| formula | space group | system | method | isomer shift against CaSnO3 or SnO2 (Sn) [mm/s] | quadrupole splitting (Sn) [mm/s] | field gradient Vzz (Sn) [×10²¹ V/m²] | field gradient's asymmetry (Sn) |
|---|---|---|---|---|---|---|---|
| RuSn₄ | No. 139 | recoil-free γ-ray resonance absorption by tin-119 | r2SCAN | 2.03 | -1.44 | 16.8 | 0.47 |
| BaPt₂GaSn | No. 129 | recoil-free γ-ray resonance absorption by tin-119 | r2SCAN | 1.80 | -0.01 | 0.168 | 0.00 |
| La₅Sn₂Sb₂ | No. 64 | recoil-free γ-ray resonance absorption by tin-119 | r2SCAN+rVV10 | 1.88 | -1.14 | 13.7 | 0.15 |
| Heusler Ru₂MnSn | - | recoil-free γ-ray resonance absorption by tin-119 | r2SCAN | 1.25 | -0.06 | 0.72 | 0.00 |
| MnSnS2 | R-3m | 119Sn Mössbauer spectrum | r2SCAN | 3.02 | -0.84 | 10.1 | 0.00 |
| Ba₂In₁₅Sn₂ | No. 166 | recoil-free γ-ray resonance absorption by tin-119 | r2SCAN | 2.97 | 0.29 | -3.46 | 0.00 |
| RhSnF₆ | No. 2 | recoil-free γ-ray resonance absorption by tin-119 | r2SCAN | -0.19 | 0.87 | -10.4 | 0.08 |
| Pd2SnSb | Pbcm | 119Sn Mössbauer spectrum | r2SCAN | 1.97 | -0.38 | 4.51 | 0.35 |
| La₂Rh₄SnSb₃ | No. 115 | recoil-free γ-ray resonance absorption by tin-119 | r2SCAN | 1.67 | 1.11 | -13.4 | 0.00 |
| ZrSn(PO₄)₂ | No. 12 | recoil-free γ-ray resonance absorption by tin-119 | r2SCAN | 4.59 | 0.84 | -9.78 | 0.50 |
| SnNbS₂ | No. 194 | recoil-free γ-ray resonance absorption by tin-119 | r2SCAN | 3.08 | -1.18 | 14.2 | 0.00 |
| InGa₂SnS₆ | No. 15 | recoil-free γ-ray resonance absorption by tin-119 | r2SCAN | 2.64 | 0.23 | -2.66 | 0.44 |
| YSnBr₅ | No. 11 | recoil-free γ-ray resonance absorption by tin-119 | r2SCAN+rVV10 | 4.16 | 0.26 | -2.89 | 0.67 |
| Sr₂InSnO₆ | No. 14 | recoil-free γ-ray resonance absorption by tin-119 | r2SCAN | 0.10 | -0.11 | 1.31 | 0.18 |
| In₅Ga₄Sn | No. 8 | recoil-free γ-ray resonance absorption by tin-119 | r2SCAN | 2.57 | 1.08 | -11.6 | 0.88 |
| Au₆SnSb | No. 139 | recoil-free γ-ray resonance absorption by tin-119 | r2SCAN | 2.46 | 1.31 | -15.8 | 0.01 |
| Al2SnS4 | Cccm | 119Sn Mössbauer spectrum | r2SCAN | 4.16 | -0.28 | 3.11 | 0.75 |
| Zr₆CuSn₂ | No. 189 | recoil-free γ-ray resonance absorption by tin-119 | r2SCAN | 1.70 | -0.86 | 10.4 | 0.00 |
| Pd₆AuSn₂ | No. 12 | recoil-free γ-ray resonance absorption by tin-119 | r2SCAN | 1.53 | -0.04 | 0.53 | 0.35 |
| PdPtSn | P63/mmc | 119Sn Mössbauer spectrum | r2SCAN | 1.40 | -1.23 | 14.8 | 0.00 |
| Ba2SnSe3F2 | Pnma | 119Sn Mössbauer spectrum | r2SCAN+rVV10 | 1.55 | 1.09 | -13.0 | 0.27 |
| SrZnSnF₆ | No. 149 | recoil-free γ-ray resonance absorption by tin-119 | r2SCAN | 4.54 | -0.03 | 0.39 | 0.00 |
| SrAgSn₂ | No. 63 | recoil-free γ-ray resonance absorption by tin-119 | r2SCAN | 2.31 | -0.96 | 10.3 | 0.88 |
| Sr₂Sn₃O₈ | No. 186 | recoil-free γ-ray resonance absorption by tin-119 | r2SCAN | 0.25 | -1.21 | 14.6 | 0.17 |
| Ti₂MoSn | No. 63 | recoil-free γ-ray resonance absorption by tin-119 | r2SCAN | 1.51 | 0.16 | -1.78 | 0.64 |
| Sc₈Al₂Sn | No. 12 | recoil-free γ-ray resonance absorption by tin-119 | r2SCAN | 1.71 | 0.34 | -4.05 | 0.12 |
| BaMg2InSn | P4/nmm | 119Sn Mössbauer spectrum | r2SCAN | 1.81 | -0.15 | 1.80 | 0.00 |
| In₂SnS₄ | No. 63 | recoil-free γ-ray resonance absorption by tin-119 | r2SCAN | 3.88 | -1.20 | 14.3 | 0.21 |
| Cu2Au2Sn | P4/mbm | 119Sn Mössbauer spectrum | r2SCAN | 2.28 | -1.05 | 12.7 | 0.00 |
| SnW(PO₄)₂ | No. 12 | recoil-free γ-ray resonance absorption by tin-119 | r2SCAN | 4.61 | 0.75 | -8.20 | 0.80 |
| FeSnIrO₆ | No. 163 | recoil-free γ-ray resonance absorption by tin-119 | r2SCAN | 0.40 | -0.44 | 5.30 | 0.00 |
| Sc₃RhIr₂Sn₃ | No. 189 | recoil-free γ-ray resonance absorption by tin-119 | r2SCAN | 1.58 | -1.01 | 12.0 | 0.29 |